{"compound": "low-density non-crystalline InGaZnO4 (mass density 5.24 g/cm³)", "system": "O atom (bonded to 1 In, 2 Ga and 1 Zn; 3.18 Å from the defect) at interstitial H (charge -1; as a hydroxyl; nearest metals Ga at 2.4 Å, Zn at 2.8 Å, In at 2.9 Å, Ga at 3.0 Å and Ga at 3.2 Å)", "method": "r2SCAN", "remark": "such values missed their lab check; a learned potential made the glass; it may ionize in a larger cell; metals trap two of the electrons, and in HSE06 such forms are almost never as stable as charge +1; includes a lasting rearrangement of the glass", "¹⁷O C_Q [MHz]": -1.73, "EFG asymmetry parameter η": 0.32}